Within PET-OMat-S (machine-learned potential), Zn4MnSe4Te [I-4] is found to have a bulk modulus of 51 GPa. SSeSn6Te4 [Cm] was studied in PET-MAD-S 1.6 (machine-learned potential), where its bulk modulus equals 29 GPa. Within r²SCAN+rVV10, SnFe<sub>3</sub>Te<sub>2</sub> [P6<sub>3</sub>/mmc, #194] is found to have a bulk modulus of 43 GPa. CsK5Sb2 [P3m1] was studied in PET-OMAD-S (machine-learned potential), where its bulk modulus equals 12 GPa. Within PET-OMat-S (machine-learned potential), Zr5Ru4In [P4/mmm] is found to have a bulk modulus of 129 GPa. CrV<sub>3</sub>C<sub>4</sub> [P4/mmm, #123] was studied in MACE-MPA-0 (machine-learned potential), where its bulk modulus equals 333 GPa. Within PET-MAD-S 1.6 (machine-learned potential), Pb<sub>2</sub>V<sub>6</sub>O [P-3m1, #164] is found to have a bulk modulus of 133 GPa. In experiments on Cr (Im-3m), the bulk modulus is 160.2 GPa. Within GGA-PBEsol, Cr [Im-3m] is found to have a bulk modulus of 285 GPa. Cr<sub>7</sub>Ta [I4/mmm, #139] (at 6 GPa) was studied in HSE06, where its bulk modulus equals 297 GPa. NiSr<sub>3</sub>O<sub>4</sub> [Pm-3m, #221] was studied in AM05+U (remark: not the ground state), where its bulk modulus equals 99 GPa. Within PET-OMat-S (machine-learned potential), Ga<sub>2</sub>Cr<sub>5</sub>Ti [P-4m2, #115] is found to have a bulk modulus of 151 GPa. Within PET-OMAD-S (machine-learned potential), In<sub>2</sub>Sc<sub>5</sub>N<sub>7</sub> [C2/m, #12] (C2/m site ordering, fraction of unlike pairs = 38%) is found to have a bulk modulus of 191 GPa. Ga<sub>7</sub>P<sub>2</sub>AsSb<sub>4</sub> [R3m, #160] was studied in PET-OMAD-S (machine-learned potential), where its bulk modulus equals 57 GPa. C9H3F2NO2S [C2/c] was studied in rVV10, where its bulk modulus equals 13 GPa. Within r²SCAN, ordered KIn<sub>0.5</sub>Ga<sub>0.5</sub>Sb [Cm, #8] is found to have a bulk modulus of 23 GPa. Within PET-OMAD-S (machine-learned potential), Zr<sub>4</sub>N<sub>5</sub> [I4/m, #87] is found to have a bulk modulus of 203 GPa.